crystal & space group & theory & calculated VBM–CBM gap [eV] \\
\hline
tetragonal K$_{5}$AlS$_{4}$ & No. 82 & DFT-r2SCAN & 2.31 \\
monoclinic AgInP$_{2}$O$_{7}$ & No. 14 & DFT-r2SCAN & 3.13 \\